Calculated properties

[PBEsol] Ge₂Si in I4/mcm, tetragonal: lowest optical phonon at the zone centre (negative if imaginary) = -54.04 cm⁻¹
[r2SCAN+D3(BJ)] Al₂Mg₂O₅ in Ima2, orthorhombic: lowest optical phonon at the zone centre (negative if imaginary) = -208.7 cm⁻¹, mean electronic relative permittivity = 2.990, long-wavelength refractive index (mean over directions) = 1.729
[PBEsol] MnSiO₃ in R3̄, rhombohedral, (0001) biaxial strain, ε = -0.8%: lowest optical phonon at the zone centre (negative if imaginary) = 173.2 cm⁻¹
[SevenNet-l3i5 (machine-learned potential)] PdB₂O₄ in C2/c, monoclinic: lowest optical phonon at the zone centre (negative if imaginary) = 105.0 cm⁻¹
[r²SCAN] Sr4Sb2O in I4mm: lowest optical phonon at the zone centre (negative if imaginary) = 59.35 cm⁻¹
[PBEsol] Be₂CdSTe₂ in C222, orthorhombic: lowest optical phonon at the zone centre (negative if imaginary) = 26.36 cm⁻¹
[GFN1-xTB (tight binding)] Cu3AgCl4 in I-42m, +1.6% biaxial strain in the (001) plane: lowest optical phonon at the zone centre (negative if imaginary) = 57.54 cm⁻¹
[MACE-MPA-0 (machine-learned potential)] TiScP in P4/nmm, tetragonal: lowest optical phonon at the zone centre (negative if imaginary) = 159.2 cm⁻¹
[r²SCAN] ordered Si₀.₅Ge₀.₅ in P2₁, monoclinic, uniaxial [100] strain of -3%, laterally clamped: lowest optical phonon at the zone centre (negative if imaginary) = 73.85 cm⁻¹, mean electronic relative permittivity = 21.46, long-wavelength refractive index (mean over directions) = 4.633
[PET-OMat-S (machine-learned potential)] Cu₂ScInO₂Te₂ in P4mm, tetragonal, at p = 15 GPa: lowest optical phonon at the zone centre (negative if imaginary) = 69.06 cm⁻¹
[HISS] LiLuSTe in P3m1: lowest optical phonon at the zone centre (negative if imaginary) = 90.09 cm⁻¹
[PET-MAD-S 1.6 (machine-learned potential)] Ga₂Zn₂Pt₂Sc in R3̄m, rhombohedral: lowest optical phonon at the zone centre (negative if imaginary) = 66.63 cm⁻¹
[r2SCAN+rVV10] Cu₂Mo in C2/c, monoclinic: lowest optical phonon at the zone centre (negative if imaginary) = 100.4 cm⁻¹
[r²SCAN] γ-Ca2SiO4 in Pnma: lowest optical phonon at the zone centre (negative if imaginary) = 76.52 cm⁻¹, mean electronic relative permittivity = 2.822, long-wavelength refractive index (mean over directions) = 1.680; vs experimental value: refractive index = 1.645 (γ (shannonite), at 589 nm, middle principal value)
[AM05] OsSc₂Mg₃ in P4/mmm, tetragonal: lowest optical phonon at the zone centre (negative if imaginary) = 94.03 cm⁻¹
[r²SCAN] MnCo2Ge in Fm-3m, at 10 GPa: lowest optical phonon at the zone centre (negative if imaginary) = 242.6 cm⁻¹
[GFN1-xTB (tight binding)] SnPb₃SeTe₃ in P4/mmm, tetragonal, (001) biaxial strain, ε = +1%: lowest optical phonon at the zone centre (negative if imaginary) = -88.27 cm⁻¹
[PBEsol] PtCuWV in Pmmm, orthorhombic: lowest optical phonon at the zone centre (negative if imaginary) = 120.5 cm⁻¹, electron-phonon coupling constant λ = 1.095, electrons' mean free path at 300 K = 2.525 nm
[GFN1-xTB (tight binding)] ordered In₀.₄Ga₀.₄Al₀.₂P in I4̄m2, tetragonal: lowest optical phonon at the zone centre (negative if imaginary) = 49.64 cm⁻¹
[PBEsol] Sn3Ge8Pb in P3m1, -1.5% biaxial strain in the (11-20) plane: lowest optical phonon at the zone centre (negative if imaginary) = 22.58 cm⁻¹
[PET-OMat-S (machine-learned potential)] inverse Heusler Fe2CoSi in F-43m, +0.75% biaxial strain in the (001) plane: lowest optical phonon at the zone centre (negative if imaginary) = 250.8 cm⁻¹
[PBEsol] Cu2HgGeS2Te2 in C2: lowest optical phonon at the zone centre (negative if imaginary) = 39.53 cm⁻¹
[r²SCAN] Pd2Mg3 in P-3m1: lowest optical phonon at the zone centre (negative if imaginary) = 112.5 cm⁻¹
[LDA] SnZnS2 in R-3m: lowest optical phonon at the zone centre (negative if imaginary) = -59.32 cm⁻¹
[optB88-vdW] PbBa₂F₆ in Immm, orthorhombic, (010) biaxial strain, ε_∥ = +1.6%, ε_⊥ = 0: lowest optical phonon at the zone centre (negative if imaginary) = 56.56 cm⁻¹
[HSE06] WV₄Hf in F4̄3m, cubic, constrained to the TiV₄W lattice: lowest optical phonon at the zone centre (negative if imaginary) = 168.5 cm⁻¹
[PBEsol] Mn in R3̄m, rhombohedral, (0001) biaxial strain, ε = -1%: lowest optical phonon at the zone centre (negative if imaginary) = 141.9 cm⁻¹
[r2SCAN+D3(BJ)] 2H β-GaSe, at p = 2 GPa (remark: doubtful: the differences between the cells may be largely numerical noise or rounding): lowest optical phonon at the zone centre (negative if imaginary) = 31.25 cm⁻¹
[HSE06] WV₄Zr in F4̄3m, cubic, at p = 9 GPa: lowest optical phonon at the zone centre (negative if imaginary) = 169.3 cm⁻¹
[PBEsol] Ga₇N₂P₂As₃ in R3m, rhombohedral, (0001) biaxial strain, ε_∥ = +1.5%, ε_⊥ = 0: lowest optical phonon at the zone centre (negative if imaginary) = 37.42 cm⁻¹
[PET-MAD-S 1.6 (machine-learned potential)] Sr2MgP2 in Cmc21: lowest optical phonon at the zone centre (negative if imaginary) = 85.99 cm⁻¹, mean lattice thermal conductivity at 300 K = 2.936 W/(m K), mean lattice thermal conductivity at 300 K with a single isotope of each element = 2.964 W/(m K)
[PET-MAD-S 1.6 (machine-learned potential)] GaSi5 in P-3m1 (remark: doubtful: it relaxed to a cell whose proportions differ from the given one's by over 8%): lowest optical phonon at the zone centre (negative if imaginary) = -39.52 cm⁻¹